Computed values

Within DFT-PBEsol, HfSn2GeO8 (Cmmm) (remark: without LO-TO splitting) is found to have an ω<sub>max</sub>(Γ) of 773 cm⁻¹. Within MACE-MPA-0 (machine-learned potential), Be2SnSiP4 (I-4) (+3% biaxial strain in the (001) plane, other dimensions held) is found to have an E<sub>strain</sub> of 16.63 meV atom⁻¹ and an average of the two in-plane principal stresses (tension taken as positive) of 4.516 GPa. Within DFT-PBEsol, Cs<sub>2</sub>AgRhCl<sub>6</sub> (cesium silver rhodium chloride) (P-3m1) (-2% biaxial strain parallel to (10-10)) is found to have an ε<sub>s</sub> of 7.1. Within DFT (r2SCAN), GaInPSb (Pmm2) (+3% biaxial strain parallel to (100)) is found to have a lowest Γ-point phonon frequency excluding acoustic modes (imaginary reported as negative) of 63.55 cm⁻¹, a mean κ<sub>lat</sub> (T = 300 K) of 16.27 W/(m·K) and a mean κ<sub>lat</sub> of the monoisotopic crystal at room temperature of 16.51 W/(m·K). Within HISS, BaPdGe<sub>3</sub> (barium palladium germanide) (I4mm) (-3% axial strain in the [110] direction) is found to have a near-Fermi-level density of states (DOS, window half-width ≈ 0.2 eV) of 0.301 states/eV per atom, an E<sub>strain</sub> of 7.007 meV atom⁻¹ and a uniaxial stress (+ tensile, − compressive) of -3.348 GPa. the W-Mo-Cr compound WMo<sub>2</sub>Cr (F-43m) (-1.5% biaxial strain parallel to (001)) was studied in LAK, where its atomic volume equals 14.9 Å³ per atom. Within DFT-PBEsol, SnTi<sub>2</sub>PbSrO<sub>8</sub> (Cm) (remark: without LO-TO splitting) is found to have an ω<sub>max</sub>(Γ) of 653 cm⁻¹. the Sr-Ag-Al compound SrAg<sub>2</sub>Al (R-3m) was studied in DFT-PBEsol, where its lowest Γ-point phonon frequency excluding acoustic modes (imaginary reported as negative) equals 78.34 cm⁻¹, its ρ<sub>ab</sub> (phonon-limited, 300 K) equals 8.132 uOhm cm, its c-axis resistivity due to electron-phonon scattering at room temperature equals 37.87 uOhm cm, its λ equals 0.400 and its mean free path of electrons at room temperature equals 10.41 nm. BeCd<sub>3</sub>S<sub>4</sub> (beryllium cadmium sulfide) (P-43m) was studied in r2SCAN+D4, where its ε<sub>s</sub> equals 8.9. CdCuAgGeSe<sub>3</sub>S (P1) was studied in DFT-PBEsol, where its atomic volume equals 23.2 Å³ per atom. Au3Cd2 (I4/mmm) was studied in mBEEF (remark: doubtful: it includes the strain energy of another functional's geometry), where its formation enthalpy equals -0.15 eV atom⁻¹. Within DFT-PBEsol, ZnBaOTe (Cmcm) is found to have a transverse sound velocity v<sub>t</sub> of the polycrystalline aggregate of 2.143 km s⁻¹ and a Debye temperature (elastic) of 250.0 K. Within DFT (r2SCAN), Hf2NbN2 (R-3m) is found to have a c-axis resistivity scaling figure of merit (ρ<sub>0λ</sub>) of 7.722 10⁻¹⁶ Ω m². AgIn2AsS2 (I-4m2) was studied in DFT-PBEsol (remark: without LO-TO splitting), where its ω<sub>max</sub>(Γ) equals 291 cm⁻¹. NaYO2 (I41/amd) was studied in DFT (r2SCAN), where its calculated band gap E<sub>g</sub> equals 4.98 eV. HfPt<sub>2</sub>Si<sub>2</sub> (hafnium platinum silicide) (I4/mmm) was studied in DFT-PBEsol, where its near-Fermi-level density of states (DOS, window half-width ≈ 0.2 eV) equals 0.615 states/eV per atom.